At the DFT (r2SCAN) level, the (11-20) face of trigonal As1 O6 Sb1 Sr1 [P312] (film thickness 10.2 Å) shows a surface energy γ of 1.09 J/m2.

At the DFT (PBEsol) level, the point defect Va_Fe[0] in cubic WMnFe4 intermetallic [F-43m] (24 atoms/cell) shows an electronic density of states near the Fermi level (within about 0.4 eV) of 1.097 states/eV per atom, a spin polarization near EF of -8.82 %, a net magnetic moment of the simulation cell (spin only) of 35.06 μ_B and a maximum local spin moment of 3.072 μ_B.

At the HISS level, a free-standing 2D crystal of monoclinic Ga5 In1 S2 Te4 [Cm] (1L) shows a calculated band gap of 2.56 eV.

According to WC, the (110) face of cubic VRuCoGa intermetallic [F-43m] (film thickness 6.2 Å) (remark: doubtful: it includes the strain energy of another functional's geometry) has a surface energy γ of 2.35 J/m2.

At the DFT (r2SCAN) level, NbMoCu2Al8 [P312] shows a cell parameter a of 4.898 angstrom and a c-axis lattice parameter of 8.661 angstrom.

According to hybrid DFT (HSE06), the (110) face of tetragonal WMoPt4 intermetallic [P4/mmm] (film thickness 3.9 Å) has an electronic density of states near the Fermi level (within about 0.2 eV) of 0.702 states/eV per atom.

At the DFT (PBEsol) level, monoclinic lithium copper silver oxide Li10CuAgO8 [C2/m] shows an energy at which optical absorption first reaches 10 per micrometre of 1.808 eV, a reflectivity R(λ = 589 nm) of 27.30 %, an index of refraction n for 589 nm light of 2.794, an imaginary part of the refractive index at 589 nm of 0.989, an index of refraction n for 193 nm light of 1.455 and an imaginary part of the refractive index at 193 nm of 0.696.

At the DFT (PBEsol) level, the (010) surface of InGa4As4Sb [Imm2] (8.3 Å film) shows a valence band maximum below the vacuum level of 4.64 eV.

At the SG4 level, the point defect Va_O[0] (site 2 of 4) in tetragonal barium niobium oxide Ba4Nb3O10 [I4/mmm] (34 atoms/cell) shows an electronic density of states near the Fermi level (within about 0.4 eV) of 0.328 states/eV per atom.

At the DFT (r2SCAN) level, orthorhombic strontium palladium silicide SrPdSi3 [Fmm2] shows a cell volume per atom of 18.6 Å³ per atom.

At the r²SCAN+rVV10 level, the (110) face of monoclinic In3 S2 Se2 [C2/m] (film thickness 11.1 Å) shows a surface energy γ of 0.61 J/m2.

According to DFT (PBEsol), a (11-20) film of MgCuAs (about 8 Å thick (on the ordered crystal's own axes)) has a cell parameter a of 7.107 angstrom, a b-axis length of 7.158 angstrom, a nearest-neighbor distance averaged over all atoms of 2.475 angstrom and a thickness between the outermost atoms of 6.759 angstrom.